Simulation summary

- tetragonal CsNaCdSe2 in I-4m2: BLYP average volume per atom 34.3 Å³/atom
- monoclinic PdTeSe4 in P2/m: PBEsol average volume per atom 22.4 Å³/atom
- trigonal Nb2W3Co4 in P-3m1: r2SCAN average volume per atom 14.4 Å³/atom
- Zn6SeO5 in P31m: PBEsol average volume per atom 13.1 Å³/atom
- orthorhombic Pb3SiO8 in Cmmm: r2SCAN average volume per atom 12.3 Å³/atom
- triclinic Au2InSn7 in P1: PET-OMat-S (machine-learned potential) average volume per atom 26.3 Å³/atom
- cubic MgZrCu4 in F-43m: PET-OMat-S (machine-learned potential) average volume per atom 14.6 Å³/atom
- monoclinic Sc4HfTiIr6 in C2/m: PET-OMat-S (machine-learned potential) average volume per atom 16.8 Å³/atom